First-principles data

| formula | case | method | remark | log10 of the rate constant in s⁻¹ (200 °C) | log10 of the rate constant in s⁻¹ (300 °C) | log10 of the rate constant in s⁻¹ (400 °C) |
|---|---|---|---|---|---|---|
| oxygen diffusion from below toward the Ru(10-10) surface | least strongly bound atom of the O adlayer (14.4 nm⁻², 10 per cell), from its lowest-energy site within 2.15 Å below the surface to its lowest-energy adsorption site, other adatoms remaining on the surface | RPBE + harmonic transition-state theory on rescaled rev-vdW-DF2 geometries and vibrations | not checked against measurements | 4.9 | 6.4 | 7.4 |